compound, symmetry, method, 450 nm reflectance [%], 550 nm reflectance [%], 633 nm reflectance [%], 650 nm reflectance [%]
Ti2FeIrSb2, R3m, DFT-r2SCAN, 48, 47, 45, 45
Ge2 Mo1 Ni9, P4/mmm, DFT-r2SCAN, 62, 65, 65, 66
ScMg2Pt2, Pmmn, DFT-r2SCAN, 38, 61, 67, 67
As2 Ni7 Zn1, I4/mmm, DFT-r2SCAN, 52, 60, 64, 64
Cu4 Ga4 Pd1, I4/mmm, DFT-r2SCAN, 62, 68, 72, 73
ErMg2, P63/mmc, DFT-r2SCAN, 57, 47, 51, 54
Ga1 Ni3 Zr2, P63/mmc, DFT-r2SCAN, 59, 62, 60, 60
Pd1 S4 Sc6, Cmcm, DFT-r2SCAN, 31, 48, 56, 56
Au3 Mg2 Pd3, Pmmm, DFT-r2SCAN, 58, 61, 64, 65
Ca2 Cu3 Ir1 Sn4, P-4m2, DFT-r2SCAN, 45, 52, 64, 66
Ti2NiIr2AuAl2, P-4m2, DFT-r2SCAN, 50, 50, 55, 56
Ag1 Pr1 Sb2, P4/nmm, r²SCAN+rVV10, 45, 45, 45, 45
Fe2 Gd1 Ge2, I4/mmm, DFT-r2SCAN, 40, 46, 51, 52
Y3CBiN, P-3m1, DFT-r2SCAN, 37, 42, 46, 47
Hf1 Mn1 N2, I41/amd, DFT-r2SCAN, 24, 18, 19, 18
Cu3 Pd4, R-3m, DFT-r2SCAN, 55, 61, 65, 66